Si₀.₅Ge₀.₅(100)-2×1 with one H saturating the dangling bond of each dimer atom, etch step Cl2(g) → Cl (on a further Ge) + Cl (on a further Si), with the surface's Ge-Si parted (the first reaction of Cl2 near the Si-Ge dimer bond of (*GeH)(*Si)2SiH), at a site with one Si that starts bonded to H at 1.49, Si at 2.35, Si at 2.36 and Ge at 2.46 Å, 1.22 nm² cell
functional: r2SCAN+rVV10
remark: one random arrangement of the alloy; so low a frequency is only rough
lower bound on the magnitude of the TS imaginary frequency: 99 cm^-1

otherwise clean AlAs(110), reaction AsH3(g) + Cl* → AsH2* + HCl(g) (exchange with a surface group; the molecule's H atom bonds to the surface group's Cl atom, and the rest of the molecule stays on the surface) at a surface Al atom, a neighbouring As bears H, 1.36 nm² cell
functional: r2SCAN+rVV10
remark: the saddle may be that of another motion; so low a frequency is only rough
lower bound on the magnitude of the TS imaginary frequency: 59 cm^-1

H-Ge(111) surface with each top Ge atom singly terminated, etch step (*Ge)2GeF2 + HF(g) + HF(g) → (*Ge)GeF3 + *GeH + HF(g) (HF breaking the Ge-Ge back bond, with a second HF as the proton's relay; once the site has reacted with 1 HF), simulation cell of 1.25 nm²
functional: r2SCAN+rVV10
lower bound on the magnitude of the TS imaginary frequency: 1242 cm^-1

(0001)-oriented beta-Si₃N₄ with surface concentrations of 6.0 NH₂/nm2 and 6.0 NH/nm2, reaction N-H* + N-B(NH2)2* → (N)2B(NH2)* + NH3 (condensation; following N-H* + BCl3 → N-BCl2* + HCl and then N-BCl2* + NH3 → N-BCl(NH2)* + HCl and then N-BCl(NH2)* + NH3 → N-B(NH2)2* + HCl; the grafted B is bonded to one NH of the surface), in-plane supercell area of 1.50 nm²
functional: r2SCAN+rVV10
remark: the saddle covers only part of the step; so low a frequency is only rough
lower bound on the magnitude of the TS imaginary frequency: 89 cm^-1